formula	case	theory	density of states within about 0.2 eV of the Fermi energy [states/eV per atom]	degree of spin polarisation around EF [%]	largest local magnetic moment (spin contribution) [μ_B]
K2NiF4-type Sr2CrO4	(001) face, 6.4 Å thick	PBE	0.464	99.40	1.826